According to PBEsol+D3, triclinic Li₆Cl₂IBr₃ in P1, #1 (remark: doubtful: it includes the strain energy of another functional's geometry) has a formation energy referenced to the Imm2 phases of Li₃ClI₂ and Li₃ClBr₂ of 2.207 meV atom⁻¹.

At the DFT-LDA level, monoclinic Li₃ClIBr in Cc, #9 shows a formation energy referenced to the Imm2 phases of Li₃ClI₂ and Li₃ClBr₂ of 2.308 meV atom⁻¹.